ordered Hf0.5Zr0.5O2 (Cmmm, No. 65), point defect Cd_Zr, chemical potentials referenced to the elemental phases by r2SCAN with HSE06 band edges (remark: not checked against measurements) => formation energy for E_F in the middle of the band gap 7.66 eV, energetically most favorable charge state, Fermi level halfway between VBM and CBM -2 e
InGaZnO4 (amorphous, OH coverage 6.9 nm⁻²), reaction O-H* + Zr(NMe2)4 → O-Zr(NMe2)3* + HNMe2 (first ligand exchange), periodic cell with a 1.16 nm² cross section by r2SCAN+rVV10 (remark: crowded by its periodic images; one patch of a glass that a learned potential made) => ΔE_ZPE for reactant adsorption before reaction 0.00 eV